With HSE06 ΔSCF, we obtain for an N atom (bonded to 1 Ge at 1.89 Å and 3 Ga at 1.91 to 1.98 Å; bonded to the added Ge; 1.6 Å into the GaN from the interface at the Ga face (0001) of GaN) at a Ga dangling bond (backed by three N) with Ge in place of the Ga (charge +1; spin moment 1 μB; 0.7 Å into the GaN from the interface at the Ga face (0001) of GaN) in a stack of SiO2/GaN (polar faces) (remark: atoms' shifts narrowly missed their lab check; one small model of the interface; the mean of any spin-split line) a shift in the nitrogen 1s core-electron binding energy from its mean inside the pristine GaN of 0.55 eV.
Calculations on the aqueous oxidation of the Si-Si bond of SiH2-SiH2 in the ring SiH2(SiH2)4 (a cluster model of amorphous silicon) by H2O2 (3 further explicit waters, etchant at 1 mol/L, multistep oxidation) with ωB97M-V/SMD//B3LYP-D4 (remark: this method missed its lab check; the change with temperature is unreliable) yield an overall free-energy barrier ΔG‡ (80 °C, largest climb from the reactants or any earlier minimum) of 142.5 kJ mol⁻¹ and a lg(k/s⁻¹) per bond from Eyring theory at 80 °C and c(etchant) = 1 mol/L of -8.2.